Compound & Case & Method & Remark & Result \\
\hline
bare Al(111) & ordered monolayer of the phosphonic acid C2H7O3P (R-PO(OH)2 → RPO3H* + ½ H2, R = ethyl), 3.63 molecules per nm², 1 per cell & r2SCAN+rVV10 on rev-vdW-DF2 geometries & this kind of calculation missed its lab check; such changes were mostly too negative; a thicker slab binds a little more weakly & change in work function on coating -1.77 eV \\
bare wurtzite ZnO(10-10) & ordered monolayer of the alcohol C12H26O (R-OH → RO* + H*, R = dodecyl, H* on a surface anion), 3.98 molecules per nm², 2 per cell & r2SCAN+rVV10 on rev-vdW-DF2 geometries & this kind of calculation missed its lab check; such changes were mostly too negative; protons moved, so the layer isn't quite the equation's product & change in work function on coating (the step in the vacuum level, with no band bending) -0.95 eV \\
Ag(111) (clean surface) & ordered monolayer of the phosphonic acid C6H7O3P (R-PO(OH)2 → RPO3* + H2, R = phenyl), surface density 4.63 molecules per nm², 2 in each cell & r2SCAN+rVV10 on rev-vdW-DF2 geometries & this kind of calculation missed its lab check; such changes were mostly too negative & change in work function on coating 0.45 eV \\
pristine TiN(100) & ordered monolayer of the phosphonic acid C11H25O4P (R-PO(OH)2 → RPO3H* + ½ H2, R = 11-hydroxyundecyl), surface density 3.2 molecules per nm², 2 in each cell & r2SCAN+rVV10 on rev-vdW-DF2 geometries & this kind of calculation missed its lab check; such changes were mostly too negative & change in work function on coating 1.08 eV \\
bare La₂O₃(0001) in its hexagonal polymorph & ordered monolayer of the phosphonic acid C8H19O3P (R-PO(OH)2 → RPO3H* + H*, R = octyl, H* on a surface anion), surface density 2.99 molecules per nm², 2 in each cell & rev-vdW-DF2 & this kind of calculation missed its lab check; such changes were mostly too negative; protons moved, so the layer isn't quite the equation's product; includes a rearrangement of the surface & change in work function on coating (the step in the vacuum level, with no band bending) -0.45 eV \\
pristine RuO₂(110) & ordered monolayer of the thiol C6H6S (R-SH → RS* + H*, R = phenyl, H* on a surface anion), surface density 2.55 molecules per nm², 1 in each cell & optB88-vdW on rev-vdW-DF2 geometries & this kind of calculation missed its lab check; r2SCAN+rVV10's magnetism here may be an artefact; such changes were mostly too negative; noisy by about 0.05 eV; without spin, though the layer may be magnetic & change in work function on coating -1.19 eV \\
Co(0001) (clean surface) & ordered monolayer of the carboxylic acid C13H23F3O2 (R-COOH → RCOO* + ½ H2, R = 12,12,12-trifluorododecyl), surface density 3.81 molecules per nm², 1 in each cell & optB88-vdW on rev-vdW-DF2 geometries & this kind of calculation missed its lab check; such changes were mostly too negative; noisy by about 0.05 eV & change in work function on coating -0.51 eV \\
clean monoclinic ZrO₂(001) & ordered monolayer of the alcohol C10H5F17O (R-OH → RO* + H*, R = 1H,1H,2H,2H-perfluorodecyl, H* on a surface anion), surface density 3.73 molecules per nm², 1 in each cell & optB88-vdW on rev-vdW-DF2 geometries & this kind of calculation missed its lab check; such changes were mostly too negative; the surface may rebuild to a lower form & change in work function on coating (the step in the vacuum level, with no band bending) 0.71 eV \\
bare rutile GeO2(110) & ordered monolayer of the carboxylic acid C19H38O2 (R-COOH → RCOO* + H*, R = octadecyl, H* on a surface anion), 3.74 molecules per nm², 2 per cell & BEEF-vdW on rev-vdW-DF2 geometries & this kind of calculation missed its lab check; sensitive to the slab's thickness; such changes were mostly too negative & change in work function on coating (the step in the vacuum level, with no band bending) -2.41 eV \\
uncoated beta-Mo₂N(001) & ordered monolayer of the thiol C18H38S (R-SH → RS* + ½ H2, R = octadecyl), surface density 5.54 molecules per nm², 1 in each cell & BEEF-vdW on rev-vdW-DF2 geometries & this kind of calculation missed its lab check; r2SCAN+rVV10's magnetism here may be an artefact; such changes were mostly too negative & change in work function on coating -0.52 eV \\
bare (101) surface of anatase TiO₂ & ordered monolayer of the phosphonic acid C12H24F3O3P (R-PO(OH)2 → RPO3H* + H*, R = 12,12,12-trifluorododecyl, H* on a surface anion), surface density 3.88 molecules per nm², 3 in each cell & rev-vdW-DF2 & this kind of calculation missed its lab check; such changes were mostly too negative; protons moved, so the layer isn't quite the equation's product & change in work function on coating (the step in the vacuum level, with no band bending) -0.43 eV \\
Cu(110) (clean surface) & ordered monolayer of the carboxylic acid C5H10O2 (R-COOH → RCOO* + ½ H2, R = butyl), surface density 3.72 molecules per nm², 1 in each cell & r2SCAN+rVV10 on rev-vdW-DF2 geometries & this kind of calculation missed its lab check; such changes were mostly too negative; a thicker slab binds a little more weakly & change in work function on coating -0.28 eV \\